A hydroxyl's O at interstitial H (charge -1; with two electrons trapped on metals) in amorphous In-Ga-Zn-O (In:Ga:Zn = 1:4:1) was studied in HSE06 ΔSCF on r²SCAN geometries (remark: a learned potential made the glass; without the cell's charged background, about 0.2 eV higher per unit of positive charge; some sites may ionize in a larger cell; some sites aren't minima in HSE06; most sites include a lasting rearrangement of the glass; most sites are probably less stable than at charge +1), where its average O 1s chemical shift from the mean oxygen binding energy in the defect-free film (34 sites) equals 0.98 eV, its shift in O 1s core-electron binding energy (ΔCEBE) from the O average of the film without defects, minimum of 34 sites equals -0.32 eV, its O 1s core-level shift (CLS) from the mean O 1s BE of the defect-free film, maximum across 34 sites equals 1.91 eV, its average O 1s binding energy shift of the 7 O atoms coordinated by 2 Ga, with respect to the O average in the defect-free film equals 1.23 eV, its chemical shift of the O 1s binding energy with respect to its average in the defect-free film, averaged over the 7 O atoms bound to 1 In and 1 Ga equals 0.87 eV and its chemical shift of the O 1s binding energy with respect to its average in the defect-free film, averaged over the 4 O atoms bound to 1 In and 2 Ga equals 1.13 eV. one N atom on suspended single-layer hexagonal BN containing a one-ring (six-atom) vacancy with 6 edge atoms each passivated by a single H was studied in r²SCAN+rVV10 (remark: r2SCAN+rVV10 missed the one such barrier measured; the atom probably desorbs more easily than it passes; assumes that the spin changes freely; changing places with one of the sheet's atoms may be far easier), where its energy barrier for passing through the sheet from the landing site equals 1.05 eV. Within r²SCAN+rVV10, (111)-oriented polar orthorhombic Hf0.5Zr0.5O2 (space group Pca2_1) between short-circuited (0001)-oriented ruthenium electrodes (6 cation planes thick, ordered alloy, hcp Ru strained to fit the film, abrupt single-domain model, polarization counted from cubic fluorite, with Nb in place of the metal of the electrode's first plane at its top interface, polarized toward the top interface) (remark: not checked against measurements; the film became distorted at an interface) is found to have a ΔSBH_n (top interface, relative to unmodified) of -0.81 eV. 2H-WSe2 (P63/mmc) with Mn on 4.17% of the W sites (6.7×10²⁰ cm⁻³) (bulk layered crystal, periodic array of neutral dopants, at the undoped r2SCAN+rVV10 lattice, site symmetry mm2, no spin-orbit coupling) was studied in TASK on r²SCAN+rVV10 geometries (remark: not checked against measurements; another form is close in energy, and other methods may prefer it), where its supercell magnetic moment per dopant atom equals 1 μ_B, its Mn local moment equals 3.01 μ_B and its local magnetic moment on the neighbors of Mn equals -0.65 μ_B. An O atom (bonded to 1 In and 2 Zn; 1.49 Å from the defect) at an O vacancy holding two H (charge +2; as one H on metal and a hydroxyl; the missing O was bonded to 2 In and 2 Zn; nearest metals Zn at 1.9 Å, Zn at 1.9 Å, In at 2.6 Å, In at 2.9 Å and Zn at 3.3 Å) in amorphous oxide of In and Zn in the atomic ratio 1:5 was studied in DFT (r2SCAN) (remark: such values missed their lab check; a learned potential made the glass), where its oxygen-17 quadrupolar coupling C_Q equals 1.84 MHz and its quadrupole asymmetry parameter η equals 0.29. An O atom (bonded to C, and to Ga of the surface; O-C 1.17 Å, O-surface Ga 2.17 Å) of intact adsorbed Mo(CO)6 on bare β-Ga2O3(010) (coverage 0.73 per nm²) was studied in PBEsol ΔSCF on r²SCAN+rVV10 geometries (remark: its lab check passed, but had no case like this; the surface is metastable, as it has a lower form), where its E_B(O 1s) (adsorbate-free surface E_vac = 0, calibrated to one experimental line) equals 539.55 eV and its ΔE_B(O 1s) relative to the substrate line equals 3.12 eV. Within ωB97X-D3(BJ), the gas-phase proton-transfer reaction Ta(NH2)3F2 + NH3 → Ta(NH2)4F + HF is found to have a reaction entropy change ΔS at 298 K and a pressure of 1 bar of -2.1 J/(mol K) and a zero-point energy correction to the reaction enthalpy of -0.5 kJ/mol. Within optB88-vdW//rev-vdW-DF2, the reaction Ni(EtCp)2* + H* → Ni(EtCp)* + EtCpH* on Al-terminated Ni2Al3(10-11) (EtCpH: 1-ethylcyclopentadiene) (remark: the same calculation in rev-vdW-DF2 missed its lab check; the path may rise further; only an estimate, as no saddle converged) is found to have an E_TS − E_IS, with the reactants adsorbed separately as the initial state of 1.04 eV. An O atom (bonded to 2 In, 1 Ga and 1 Zn; 3.06 Å from the defect) at interstitial H (charge -1; as a hydroxyl; nearest metals Ga at 2.5 Å, In at 2.7 Å, In at 3.0 Å, Ga at 3.1 Å and Zn at 3.1 Å) in amorphous In-Ga-Zn-O (In:Ga:Zn = 1:2:1) was studied in DFT (r2SCAN) (remark: not checked against measurements; a learned potential made the glass; it may ionize in a larger cell; metals trap two of the electrons, and in HSE06 such forms are almost never as stable as charge +1; without the cell's charged background, about 0.2 eV higher per unit of positive charge; with the core hole its sign may differ), where its initial-state contribution to the O 1s binding energy shift from the average over O atoms in the defect-free film equals 0.03 eV and its initial-state chemical shift of the O 1s XPS binding energy from the same atom's defect-free value equals 0.01 eV. Within DFT (r2SCAN), substitutional Zn on an Hf site near the amorphous HfO2/amorphous InGa3Zn2O8 interface (0.9 Å into the amorphous HfO2 from interface 2, at a site bonded to 6 O) (remark: one site in one model; the glass itself may hold the carrier; involves a charge at which the stack's own anions bond to each other; the same calculation in HSE06 missed its lab check) is found to have an E(0/-2) − E_V, with E_V of amorphous InGa3Zn2O8 of 0.71 eV. Within r²SCAN ΔSCF on r²SCAN+rVV10 geometries, a surface O atom (bonded to O and 2 In; 0.2 Å below the adsorbate-free surface's top heavy atom) beside reacted F2 (split into 2 × F (on In)) on clean bixbyite In2O3(111) surface (coverage 0.56 per nm²) (remark: its lab check passed, but had no case like this; other products may be lower; less sure, as electrons probably drifted into a level that the hole pulls down) is found to have an E_B(O 1s) (adsorbate-free surface E_vac = 0, calibrated to one experimental line) of 537.04 eV, a ΔE_B(O 1s) relative to the substrate line of 2.10 eV and an O 1s core-level shift from the substrate line (final-state part only) of 0.42 eV. An H atom (neighbours Zn at 1.69 Å (which has 2 O), In at 1.82 Å (4 O); nearest O at 2.58 and 2.73 Å) at an O vacancy with one H 2.2 Å away (charge -1; as H on metal; the missing O was bonded to 2 In and 1 Zn; the metals nearest to the vacant site are Zn at 1.7 Å, In at 2.0 Å, In at 2.4 Å, Zn at 2.9 Å and Ga at 3.5 Å) in amorphous In-Ga-Zn-O (In:Ga:Zn = 2:1:2) was studied in DFT (r2SCAN) (remark: such values missed their lab check, which had only other elements; a learned potential made the glass; metals trap two of the electrons, and in HSE06 such forms are almost never as stable as charge +1), where its ²H quadrupole coupling constant C_Q equals 0.063 MHz and its quadrupole asymmetry parameter η equals 0.42. NiAl in Pm-3m (in uniaxial strain normal to (110), lateral lattice held) was studied in DFT (r2SCAN) (remark: past the first instability in r2SCAN), where its in-plane normal stress component parallel to [001] at the stress maximum (positive if tensile) equals 15.1 GPa, its in-plane normal stress σ ⊥ [001] at σ_max (+ for tension) equals 6.99 GPa, its shortest Ni–Al bond length at peak stress among bonds present in the unstrained crystal equals 2.48 Å, its maximum Ni–Al bond length at peak stress (bonds as defined in the unstrained crystal) equals 2.83 Å, its shortest Ni–Ni bond length at peak stress among bonds present in the unstrained crystal equals 2.86 Å and its max. Ni-Ni interatomic distance at max. stress (zero-strain neighbor list) equals 3.18 Å. Within hybrid DFT (HSE06), H interstitial near the Si2N2O–Si(001) interface (0.8 Å into the amorphous Si2N2O from interface 1, bonded to 1 Si at charge +1, bonded to 1 Si at charge -1) (remark: one site in one model; this method missed its lab check) is found to have an isotropic hyperfine coupling constant A_iso of the 29Si nucleus with the most spin density, charge state 0 of -315.4 MHz. Within hybrid DFT (HSE06), La,Gd-codoped polar orthorhombic (Pca2_1) Hf0.5Zr0.5O2 with La on 6.25% and Gd on 6.25% of the cation sites and compensating vacancies on 3.12% of the O sites (stress-free, one quasi-random Hf14Zr14La2Gd2O62 cell, single domain, axis 1 the long one and 3 along the polarization as counted from fluorite) (remark: not checked against measurements) is found to have a 33 component of the piezoelectric strain tensor d of -0.9 pm/V, a 31 component of the piezoelectric strain tensor d of -1.4 pm/V, a 32 component of the piezoelectric strain tensor d of -1.9 pm/V, a 15 component of the piezoelectric strain tensor d of 1.2 pm/V, a 24 component of the piezoelectric strain tensor d of 7.9 pm/V and a d33,f of a substrate-clamped film along the c axis of -1.91 pm/V. A suspended (101)-oriented film, 1.32 nm in thickness, of diplatinum silicide in I4/mmm, tetragonal (12 atomic layers, both faces Pt-terminated and cut 0.82 Å above the next Si layer, 300 K, current along [1-1-1]) was studied in PBEsol on rescaled r²SCAN geometries (remark: not checked against measurements), where its ballistic conductance per unit width equals 7.29 G₀/nm, its G_ballistic/A equals 0.431 ×10¹⁵ S/m², its ballistic conductance per unit area relative to bulk equals 0.530 and its bulk-normalized conductivity (CRTA, same τ as bulk) equals 0.384.